Calculated properties

TmCo2Si2 (I4/mmm) by r2SCAN meta-GGA → thulium 5d density of states at the Fermi energy per eV per thulium atom 0.41, cobalt 3d density of states at the Fermi energy per eV per cobalt atom 0.54, silicon 3p density of states at the Fermi energy per eV per silicon atom 0.16
Ba2CaAg2 (P4/mbm) by r2SCAN meta-GGA → barium 5d density of states at the Fermi energy per eV per barium atom 0.81, calcium 3d density of states at the Fermi energy per eV per calcium atom 0.50, silver 4d density of states at the Fermi energy per eV per silver atom 0.021